DFT results

Within SevenNet-l3i5 (machine-learned potential), the (101) surface of CoAu5 (P4/mmm) (11.1 Å film) is found to have an E_surf of 0.88 J m-2.

A substitutional In impurity at the Cu site in stannite Cu2HgSiTe4 (I-42m) (1 of 8 replaced) was studied in r2SCAN+rVV10 (remark: doubtful), where its substitution energy equals 1.22 eV.

A (110) slab of ordered Mg0.8Zn0.2Ag (~9 Å thick, outermost Mg replaced by Al) was studied in HSE06, where its electronic density of states near the Fermi level (within about 0.2 eV) equals 0.288 states/eV per atom.

Within r2SCAN+D3(BJ), V2TaMoS8 (Imm2) (remark: doubtful: it includes the strain energy of another functional's geometry) is found to have a ΔHf of -1.12 eV per atom.